## perovskite SrZrO3 doped with La and K on the Sr site (1 and 1 per 8 formula units, respectively), min-energy config. found, stress = 0, SG Pm, axes a_pc ≤ b_pc ≤ c_pc
r²SCAN+rVV10 results
remark: not checked against measurements; includes local shifts around the defects
mean polar displacement of Zr along a: 0.000 Å
mean polar displacement of Zr along b: 0.009 Å
mean polar displacement of Zr along c: 0.018 Å

## perovskite SrZrO3 with 2 K for Sr and 1 O vacancy in 8 formula units, lowest arrangement found, stress-free, space group Pm, pseudocubic axes a ≤ b ≤ c
PBEsol results
remark: not checked against measurements; includes local shifts around the defects
mean polar displacement of Zr along a: 0.017 Å
mean polar displacement of Zr along b: 0.008 Å
mean polar displacement of Zr along c: 0.000 Å

## (Al, F) co-substituted perovskite SrZrO3 (1 Al on Zr sites and 1 F on O sites per 8 formula units), lowest-energy config. found, stress = 0, SG P1, pseudocubic a ≤ b ≤ c
LDA results
remark: not checked against measurements; includes local shifts around the defects
mean polar displacement of Zr along a: 0.001 Å
mean polar displacement of Zr along b: 0.008 Å
mean polar displacement of Zr along c: 0.032 Å

## perovskite BaZrO3 supercell of 8 formula units with 2 Ba replaced by Gd and another 1 Ba removed, lowest-energy supercell configuration found, free of stress, orthorhombic Pmm2, pseudocubic cell edges a ≤ b ≤ c
r²SCAN+rVV10 results
remark: not checked against measurements; includes local shifts around the defects
mean polar displacement of Zr along a: 0.081 Å
mean polar displacement of Zr along b: 0.000 Å
mean polar displacement of Zr along c: 0.000 Å